Computed values

## Bi2NbCaO8 (Cmmm)
SevenNet-0 (machine-learned potential) results
remark: without LO-TO splitting
top optical phonon: 681 cm⁻¹

## Pd5Ag7 (C2/m)
PBEsol results
remark: without LO-TO splitting
top optical phonon: 203 cm⁻¹

## CdCa2I6 (C2/m)
PET-MAD-S 1.6+D3(BJ) (machine-learned potential) results
remark: without LO-TO splitting
top optical phonon: 212 cm⁻¹

## Al2CuAu6 (Fmmm)
PET-OMat-S (machine-learned potential) results
remark: without LO-TO splitting
top optical phonon: 260 cm⁻¹

## Zn2CoSc3 (P4/mmm)
PBEsol results
remark: without LO-TO splitting
top optical phonon: 278 cm⁻¹

## aluminum vanadate (C2/m)
PBEsol results
remark: without LO-TO splitting
top optical phonon: 972 cm⁻¹

## Al2AuPtCa (P4/nmm)
PBEsol results
remark: without LO-TO splitting
top optical phonon: 339 cm⁻¹

## AlInScN3 (C2/c)
PBEsol results
remark: without LO-TO splitting
top optical phonon: 650 cm⁻¹

## CaY2Te3 (P-3m1)
SevenNet-0 (machine-learned potential) results
remark: without LO-TO splitting
top optical phonon: 149 cm⁻¹

## TiTaMoIr (F-43m)
PBEsol results
remark: without LO-TO splitting
top optical phonon: 250 cm⁻¹

## MgPt8 (I4/mmm)
PET-OMAD-S (machine-learned potential) results
remark: without LO-TO splitting
top optical phonon: 300 cm⁻¹

## Y3AsS2 (Immm)
SevenNet-l3i5 (machine-learned potential) results
remark: without LO-TO splitting
top optical phonon: 259 cm⁻¹

## Li2ThBr6 (P-31m)
rVV10 results
remark: without LO-TO splitting
top optical phonon: 237 cm⁻¹

## V2Ti (P63/mmc)
PBEsol results
remark: without LO-TO splitting
top optical phonon: 327 cm⁻¹

## Cu5Au6Ni (Immm)
PET-OMat-S (machine-learned potential) results
remark: without LO-TO splitting
top optical phonon: 196 cm⁻¹

## Zr5Hf4Mg (P4/mmm)
MACE-MPA-0 (machine-learned potential) results
remark: without LO-TO splitting
top optical phonon: 224 cm⁻¹

## ZnRbP (P63/mmc)
PBEsol results
remark: without LO-TO splitting
top optical phonon: 319 cm⁻¹

## GaInSb2 (Pmc21)
PET-MAD-S 1.6 (machine-learned potential) results
remark: without LO-TO splitting
top optical phonon: 207 cm⁻¹

## Rh3Ti2Y (P4/mmm)
MACE-MPA-0 (machine-learned potential) results
remark: without LO-TO splitting
top optical phonon: 235 cm⁻¹

## VW3CN3 (P3m1)
PBEsol results
remark: without LO-TO splitting
top optical phonon: 704 cm⁻¹

## CaIrIn2 (Cmcm)
PET-MAD-S 1.6 (machine-learned potential) results
remark: without LO-TO splitting
top optical phonon: 192 cm⁻¹

## ZnNiYSi2 (I-4m2)
MACE-MPA-0 (machine-learned potential) results
remark: without LO-TO splitting
top optical phonon: 435 cm⁻¹

## IrPTe (Pca21)
PET-OMAD-S (machine-learned potential) results
remark: without LO-TO splitting
top optical phonon: 389 cm⁻¹

## FeSrN2 (P21/c)
PET-OMat-S (machine-learned potential) results
remark: without LO-TO splitting
top optical phonon: 819 cm⁻¹

## Al2Au2U (Cmme)
PBEsol results
remark: not the ground state; without LO-TO splitting
top optical phonon: 371 cm⁻¹

## Ti3VCN3 (R3m)
PET-OMAD-S (machine-learned potential) results
remark: without LO-TO splitting
top optical phonon: 686 cm⁻¹

## RaAg2SiSe4 (I222)
PET-MAD-S 1.6 (machine-learned potential) results
remark: doubtful: it relaxed to a cell whose proportions differ from the given one's by over 8%; without LO-TO splitting
top optical phonon: 389 cm⁻¹

## MgNi6In5 (C2/m)
PBEsol results
remark: without LO-TO splitting
top optical phonon: 270 cm⁻¹

## Nb5SiAs2 (I4/mcm)
PBEsol results
remark: without LO-TO splitting
top optical phonon: 409 cm⁻¹

## Zn7Ag2Ca3 (R-3m)
SevenNet-0 (machine-learned potential) results
remark: without LO-TO splitting
top optical phonon: 176 cm⁻¹

## Ca2RuRhO6 (C2/m)
SevenNet-0 (machine-learned potential) results
remark: without LO-TO splitting
top optical phonon: 532 cm⁻¹

## Rh5Ir3 (P4/mmm)
MACE-MPA-0 (machine-learned potential) results
remark: without LO-TO splitting
top optical phonon: 210 cm⁻¹